Computed values

r2SCAN gives a PdH/3C-SiC(110) Schottky contact an interfacial energy γ of 0.49 J/m2.
r2SCAN gives a Pt2Ge/Ge(111) Schottky contact an interfacial energy γ of 0.03 J/m2.
r2SCAN predicts that a VSi2/InP(001) Schottky contact has an interfacial energy γ of 1.52 J/m2.
r2SCAN predicts that a ZrMo2/6H-SiC(000-1) Schottky contact has an interfacial energy γ of 0.52 J/m2.
r2SCAN gives a Hf/ZnS(110) Schottky contact an interfacial energy γ of -0.71 J/m2.
r2SCAN gives a VNi2Ga/ZnO(0001) Schottky contact an interfacial energy γ of 0.09 J/m2.
r2SCAN gives PtGe2 on GaN(10-10) an interfacial energy γ of 1.40 J/m2.
r2SCAN predicts that a Cd/c-BN(001) Schottky contact has an interfacial energy γ of 5.06 J/m2.